Computed values

With hybrid DFT (HSE06), we obtain for Cu2O4TiZn in P2/m a calculated electronic band gap of 2.1 eV.
Calculations on La11AgTa4O28 in P2/m with r²SCANh yield a calculated electronic band gap of 1.6 eV.
With r²SCAN+rVV10, we obtain for CdGe11Se12 in Pmc21 a ΔH_f of -0.3 eV/atom.
With r²SCAN+rVV10, we obtain for Rb3S32Ta3W13 in P-6 a ΔH_f of -1.1 eV/atom.